First-principles data

| Compound | Method | Remark | per-path rate constant for adatom hopping on the terrace at 25 °C [s⁻¹] | per-path rate constant for adatom hopping on the terrace at 100 °C [s⁻¹] | per-path rate constant for adatom hopping on the terrace at 250 °C [s⁻¹] | per-path rate constant for adatom hopping on the terrace at 400 °C [s⁻¹] |
|---|---|---|---|---|---|---|
| lone copper adatom at a B step on Cu(111) whose edge has zinc in every second site | transition-state theory on RPBE with r²SCAN+rVV10's prefactor | the same calculation in r2SCAN+rVV10 missed its lab check on barriers; the added element's arrangement is assumed; only a scale, as the barrier is under 3 kT | 2.7e+11 | 4.1e+11 | 6.4e+11 | 8.3e+11 |